{"formula": "NbNi3", "sg": "P6_3/mmc, hexagonal", "xc": "MACE-MPA-0 (machine-learned potential)", "softest optical mode frequency at q = 0 (negative if unstable) [cm^-1]": 112.2}